Calculated properties

r2SCAN+rVV10 run on MgMn2Cl6 (C2/m), neutral Cl vacancy (V_{Cl}) (next to 3 Mn), periodic cell with 36 atoms (remark: not the ground state) finished: mean outward shift of the defect site's first shell of neighbours = -0.098 Å, largest shift of a host atom = 0.153 Å